With HISS, we obtain for the (11$\bar{2}$0) surface of trigonal Al$_{4}$Cu$_{2}$Ni$_{3}$Pt (P3m1) (d$_{slab}$ = 8.0 Å) (remark: doubtful: it includes the strain energy of another functional's geometry) a surface energy σ of 1.58 J m-2.